unsaturated bond on a Si atom bonded to three other Si atoms, close to the interface of SiO2 on Si(001), model 3, z = 0.9 Å into Si, with z = 0 at interface 2
functional: r2SCAN
remark: one site in one model; shallow levels aren't counted
equilibrium charge state at EF = E_VBM of Si: 0.00 e
defect charge state with the Fermi level at the Si conduction band edge: -1 e